Experimentally, CuI (F-43m) has a band gap of 2.95 eV (298 K). Within B3LYP, β-CuI (space group P-3m1) is found to have a calculated widest DOS gap near the Fermi level E_F of 3.350 eV and a calculated energy gap between occupied and unoccupied states of 3.350 eV. A (100) slab of YNiCuSi2 (space group I-4m2) (film 11.8 angstroms in thickness) was studied in r2SCAN+rVV10, where its calculated band gap equals 0.00 eV.